We ran r2SCAN on Sr2Ag3Al (Cm) and found that its interband ε2 (0.5 eV) is 87, its interband ε2 (0.75 eV) is 61, its interband ε2 (1 eV) is 34, its interband ε2 (1.25 eV) is 25, its interband ε2 (1.5 eV) is 24 and its interband ε2 (2 eV) is 15.
We ran r2SCAN on Ca2GaGe2 (P4/mbm) and found that its resistivity times mean free path along worst axis is 22.9 ×10⁻¹⁶ Ω m².
We ran r2SCAN on CaLaRh4Sn2 (P-6m2) and found that its plasma frequency is 3.78 eV, its rms Fermi velocity is 4.45 ×10⁵ m/s, its resistivity times mean free path is 16.4 ×10⁻¹⁶ Ω m², its lowest plasma frequency is 2.56 eV, its highest plasma frequency is 4.26 eV and its resistivity times mean free path along best axis is 13.7 ×10⁻¹⁶ Ω m².
When PdRhIrS4 (Imma) is calculated with r2SCAN, the states at the Fermi level per eV per atom of its element (Pd 4d) is 0.97, the states at the Fermi level per eV per atom of its element (Rh 4d) is 0.46, the states at the Fermi level per eV per atom of its element (Ir 5d) is 0.62 and the states at the Fermi level per eV per atom of its element (S 3p) is 0.46.
When Na2SbF5 (P212121) is calculated with r2SCAN, the field gradient Vzz (Sb) is -26.5 ×10²¹ V/m², the field gradient's asymmetry (Sb) is 0.22, the quadrupole coupling size (Sb) is 349 MHz and the highest NQR line (Sb) is 104 MHz.
We ran r2SCAN on CeRh2Ge2 (I4/mmm) and found that its electrons per atom (filled shells, Ge 4s) is 1.3, its band centre from the Fermi level (filled shells, Ge 4s) is -9.52 eV, its electrons per atom (filled shells, Ge 4p) is 2.7 and its band centre from the Fermi level (filled shells, Ge 4p) is -3.75 eV.
We ran r2SCAN shifted to the HSE06 gap on Ca2MgP2 (Cmc2_1) and found that its refractive index at long wavelengths is 2.66, its electronic permittivity is 7.06, its refractive index at 589 nm is 2.97, its birefringence at long wavelengths is 0.014, its birefringence at 589 nm is 0.023 and its onset of direct absorption at 1 per μm is 2.42 eV.
When BaLaAuSeS2 (Cmcm) is calculated with r2SCAN+rVV10, the formation energy is -1.8 eV per atom.
We ran HSE06 on BaAsO2Cl (Cmcm) and found that its theoretical least direct gap is 4.20 eV and its theoretical band gap with spin-orbit coupling is 4.19 eV.
We ran r2SCAN on Y2Zr2O7 (C2/m) and found that its formation energy is -3.7 eV per atom. As measured, Y2Zr2O7 (Fm-3m) has a formation enthalpy of -985.18 kcal/mol, or -3.8838 eV/atom (298 K).
When Ag3SiS4 (I-42m) is calculated with r2SCAN, the mean Bader basin volume (Ag) is 21.4 Å³, the mean Bader basin volume (Si) is 5.8 Å³ and the mean Bader basin volume (S) is 25.9 Å³.
We ran r2SCAN+rVV10 on C15H13Cl3N3NdO (P-1) and found that its mean Bader basin volume (N) is 13.6 Å³, its mean Bader basin volume (H) is 5.5 Å³, its mean Bader basin volume (Nd) is 17.3 Å³, its mean Bader basin volume (C) is 10.2 Å³, its mean Bader basin volume (O) is 16.5 Å³ and its mean Bader basin volume (Cl) is 32.8 Å³.
When ZnMnAsO6 (P-31c) is calculated with r2SCAN+U, the states at the Fermi level is 0.42 per eV per atom.
When BiHg4S2Cl5 (P2_1) is calculated with r2SCAN+rVV10 shifted to the HSE06 gap, the refractive index at 589 nm (along b) is 2.33, the refractive index at 589 nm (at 7° from a) is 2.34 and the refractive index at 589 nm (nearly perpendicular to the ab plane) is 2.56.
We ran r2SCAN on Zr3BN (Cmcm) and found that its elastic constant (C11) is 322 GPa, its elastic constant (C12) is 120 GPa, its elastic constant (C13) is 97.8 GPa, its elastic constant (C22) is 276 GPa, its elastic constant (C23) is 117 GPa and its elastic constant (C33) is 312 GPa.
When AgMg(SeO3)2 (C2/m) is calculated with HSE06, the sizes of the largest moments within atomic spheres (Ag) is 0.48 μB and the sizes of the largest moments within atomic spheres (O) is 0.11 μB.